Computed values

MACE-MPA-0 (machine-learned potential) gives tetragonal YSc2N3 (#129) an incompressibility of 182 GPa.
PET-OMat-S (machine-learned potential) gives W4Ta7Mo5 (P-43m) an incompressibility of 234 GPa.
PET-OMat-S (machine-learned potential) gives hexagonal Y2Rh3Si (#194) an incompressibility of 135 GPa.
r2SCAN meta-GGA predicts that orthorhombic Y3NbO7 (#20) has an incompressibility of 147 GPa.
DFT (PBEsol) gives tetragonal Cs2NiBr5 (#107) an incompressibility of 11 GPa.
PET-OMAD-S (machine-learned potential) predicts that trigonal Ba6As4BiSb (#157) has an incompressibility of 31 GPa.
MEAM (force field) predicts that orthorhombic MnFeCo20Ni2 (#38) has an incompressibility of 202 GPa.
optPBE-vdW gives cubic RuFeCoGa (#216) an incompressibility of 192 GPa.
rev-vdW-DF2 predicts that trigonal Ge3SSe5 (#157) has an incompressibility of 36 GPa.
HSE06 hybrid DFT predicts that tetragonal NaLiMnI4 (#82) has an incompressibility of 7 GPa.
SevenNet-0 (machine-learned potential) predicts that orthorhombic MnFe2Co3Ni4 (#25) has an incompressibility of 185 GPa.
MACE-MPA-0 (machine-learned potential) predicts that Ti3CN2 (Cmcm) has an incompressibility of 286 GPa.
DFT (PBEsol) predicts that tetragonal YPdAs2 (#129) has an incompressibility of 97 GPa.
MACE-MPA-0 (machine-learned potential) gives orthorhombic Co6Fe3AlIn2 (#71) an incompressibility of 184 GPa.
HSE06 hybrid DFT predicts that triclinic B5P2AsBi2 (#1) has an incompressibility of 130 GPa.
PET-MAD-S 1.6 (machine-learned potential) gives monoclinic ordered Al1.5Ga0.5Se3 (#8) an incompressibility of 28 GPa.
HSE06 hybrid DFT predicts that tetragonal Rb2PdH2 (#139) has an incompressibility of 15 GPa.
MACE-MPA-0 (machine-learned potential) predicts that KFeCl4 (P21/c) has an incompressibility of 10 GPa.
SevenNet-0 (machine-learned potential) predicts that tetragonal BeCd4S5 (#82) has an incompressibility of 57 GPa.
PET-OMat-S (machine-learned potential) predicts that trigonal CoAu2AgIn (#156) has an incompressibility of 90 GPa.
r2SCAN meta-GGA predicts that orthorhombic WRu2Ir (#63) has an incompressibility of 353 GPa.
DFT (PBEsol) gives triclinic Cd2SiGePAs3 (#1) an incompressibility of 68 GPa.
DFT (PBEsol) gives hexagonal CaNbB4 (#191) an incompressibility of 195 GPa.
DFT (PBEsol) gives monoclinic Li2TlAsSeS3 (#8) an incompressibility of 29 GPa.